Calculated properties

r2SCAN run on AlGaS₂Se [Cm] finished: ΔH_f = -0.97 eV/atom
PBEsol run on Au₃In₂Sb₅ [R3m] finished: ΔH_f = 0.12 eV/atom
PET-OMAD-S+D3(BJ) (machine-learned potential) run on YAgZrS4 [Imma] finished: ΔH_f = -1.56 eV/atom
PBEsol run on HIrS₂ [P3m1] finished: ΔH_f = -0.35 eV/atom